PBE+D3(BJ) predicts that HfVSe4 (P2/m) ((100)-plane biaxial strain: +1.5%, cell clamped out of plane) has a net spin moment of 0.2 Bohr magnetons per atom.

DFT-PBEsol gives CsCuVN2 (P-4m2) (remark: doubtful) a net spin moment of 0.1 Bohr magnetons per atom.

DFT (LDA) predicts that LaMnZn2 (P4/mmm) (-2% uniaxial strain along [100]) has a net spin moment of 0.8 Bohr magnetons per atom.

SCAN predicts that LaAgV2O6 (P4/mmm) has a net spin moment of 0.2 Bohr magnetons per atom.

DFT-r2SCAN predicts that LuPrSn6 (P4/mmm) has a net spin moment of 0.3 Bohr magnetons per atom.

DFT-PBEsol predicts that Sb2TiScO6 (Pmm2) has a net spin moment of 0.1 Bohr magnetons per atom.

revPBE predicts that TaTiO4 (Cmmm) (lattice fixed to that of TaNbO4) has a net spin moment of 0.1 Bohr magnetons per atom.

DFT-r2SCAN gives YCoAgB2 (I-4m2) a net spin moment of 0.2 Bohr magnetons per atom.

DFT-PBEsol gives Fe2Co3Au3 (Pmmm) (at 16 GPa) a net spin moment of 1.3 Bohr magnetons per atom.

vdW-DF-C09 predicts that manganese metatitanate (MnTiO3) (R3c) has a net spin moment of 0.0 Bohr magnetons per atom.

PBE+D3(BJ) gives V2SSe2 (P-3m1) (at 2 GPa) a net spin moment of 0.8 Bohr magnetons per atom.

DFT-PBEsol predicts that Ti4CrMoN6 (C2/m) has a net spin moment of 0.2 Bohr magnetons per atom.

DFT (LDA) predicts that Ti6VSiC4 (P-6m2) has a net spin moment of 0.1 Bohr magnetons per atom.

DFT-PBE predicts that Co2Pd2SiGe (Pm) has a net spin moment of 0.2 Bohr magnetons per atom.

DFT-PBE gives KEuPd5Cu5 (Cmm2) a net spin moment of 0.6 Bohr magnetons per atom.

DFT-PBEsol predicts that Fe4Co3Ni (P4/mmm) has a net spin moment of 2.1 Bohr magnetons per atom.

RPBE predicts that Ni4TiSiO8 (F-43m) (lattice fixed to that of Ni4TiGeO8) has a net spin moment of 0.6 Bohr magnetons per atom.

DFT-PBEsol predicts that Ni2Cu (Fm-3m) (at 20 GPa) has a net spin moment of 0.3 Bohr magnetons per atom.

HSE03 predicts that CuV2Se4 (Fd-3m) (lattice fixed to that of CuCr2Se4) has a net spin moment of 0.4 Bohr magnetons per atom.

DFT-PBEsol predicts that Fe2Co3Pd3 (P4mm) has a net spin moment of 1.5 Bohr magnetons per atom.

DFT-PBEsol gives Hf2WVO8 (Cmmm) a net spin moment of 0.2 Bohr magnetons per atom.

PBE+D3(BJ) predicts that VSnSe2S2 (P3m1) (uniaxial strain ε = -3% along [1-100]) has a net spin moment of 0.2 Bohr magnetons per atom.

DFT-r2SCAN gives Mn2CoNi (Pmmm) a net spin moment of 0.3 Bohr magnetons per atom.

DFT-r2SCAN gives Na2MnGeO4 (Pc) a net spin moment of 0.6 Bohr magnetons per atom.

DFT-PBE gives Sr2RuZrO6 (P4/mmm) (remark: doubtful) a net spin moment of 0.2 Bohr magnetons per atom.

RPBE predicts that Ti2NbVO8 (Cmm2) has a net spin moment of 0.2 Bohr magnetons per atom.

DFT-PBEsol predicts that a sheet of MnBiSbTe4 has a net spin moment of 0.7 Bohr magnetons per atom.

DFT-HSE06 predicts that MnZnO3 (R32) has a net spin moment of 0.0 Bohr magnetons per atom.

PBE+U gives Fe2Mn3V4O18 (P-1) a net spin moment of 0.0 Bohr magnetons per atom.

DFT-PBE predicts that MnFe2PtGe2 (P3m1) has a net spin moment of 1.2 Bohr magnetons per atom.

DFT-PBE predicts that a sheet of vanadium(IV) sulfide (VS2) (lattice fixed to that of TaS2) has a net spin moment of 0.3 Bohr magnetons per atom.

DFT-PBEsol gives iron monosilicide (FeSi) (P6/mmm) a net spin moment of 0.6 Bohr magnetons per atom. In experiments on FeSi (phase not stated), the saturation moment per atom is 0.1 μB (5 K, disordered alloy, per Fe atom, magnetisation measurements).